compound & space group & system & method & remark & result \\
\hline
tetragonal Ti2RuCu(110) & P4/mmm & 8.6 Å thick layer & r2SCAN & - & specific surface energy 2.09 J/m^2 \\
rhombohedral Sc12Ga4CN15 & R3m & - & r2SCAN & - & highest spin moment of any atom 0.393 Bohr magnetons \\
rhombohedral sodium lutetium sulfide (NaLuS2) & R-3m & (11-20)-oriented surface, 7.6 Å thick layer & r2SCAN & - & E_vac − E_VBM 5.32 eV \\
tetragonal HfThSi2O8 & I-4m2 & - & r2SCAN & - & orientationally averaged effective hole mass (harmonic average) 1.241 m0; ω_max(Γ) of the simulation cell 1009 cm^-1 \\
Ge3N4 & I-43d & O substituting for N, 1 in 16 & PBEsol & doubtful & substitution energy -0.49 eV \\
MgZnO2 & P-6m2 & N substituting for O (next to 3 Mg and 2 Zn), 1 in 16 & PBE0 & - & calculated energy gap between occupied and unoccupied states 2.122 eV; M_tot per cell 1 Bohr magnetons; highest spin moment of any atom 0.389 Bohr magnetons \\
monoclinic Na3LiH8N4 & C2 & - & PBEsol & - & mean clamped-ion dielectric constant 2.602; polarization-averaged long-wavelength refractive index 1.613 \\
monoclinic W2Se3Te & C2/m & - & LAK & - & orientationally averaged effective hole mass (harmonic average) 0.913 m0 \\
orthorhombic Ge2N2O(010) & Cmc21 & 5.8 Å thick layer & HSE06@PBE & - & calculated min. direct gap 2.720 eV \\
trigonal TaWS2Se2 & P3m1 & neutral V_Ta, 24-atom supercell, referenced to the pure elements & rev-vdW-DF2 & doubtful: it includes the strain energy of another functional's geometry & energy of formation 4.15 eV \\
trigonal SrAl2Si2 & P-3m1 & - & LDA & - & density of states within about 0.4 eV of the Fermi energy 0.157 states/eV per atom \\
tetragonal HfVO4(110) & I41md & 9.5 Å thick layer & PBE & - & work function Φ 4.95 eV \\